Calculated properties

With r2SCAN molecular dynamics, we obtain for one impact of a neutral 50 eV Xe atom on Si(100)-(2×1) surface with all dimers doubly occupied by Cl (one per dimer atom) (θ = 0°, impact point 0.1 Å from the uppermost Si atom, impact parameter 0.75 Å to an Cl at +1.9 Å and 0.10 Å to an Si at 0 Å relative to the top, T_s = 0 K, depth positive below the highest host atom, negative above) (remark: one trajectory, not a mean) a projectile kinetic energy at 55.3 fs of 19.20 eV, a projectile kinetic energy at 182.7 fs of 0.71 eV, a projectile kinetic energy at 365.7 fs of 3.02 eV, a projectile kinetic energy at 560.7 fs of 1.11 eV and a projectile kinetic energy at 812.7 fs of 1.47 eV.
With r2SCAN molecular dynamics, we obtain for one impact of a neutral 50 eV Kr atom on pristine monoclinic HfO₂(1̄11) (θ = 0°, aim point 0.1 Å from the topmost Hf atom, impact parameters 1.69 Å to O at the top and 0.10 Å to Hf at 0.9 Å below the top, T = 0 K, depth positive below the host's topmost atom and negative above) (remark: one trajectory, not a mean) a projectile kinetic energy at 40.2 fs of 4.96 eV, a projectile kinetic energy at 55.8 fs of 8.76 eV, a projectile kinetic energy at 70.2 fs of 9.08 eV and a projectile kinetic energy at 83.5 fs of 9.08 eV.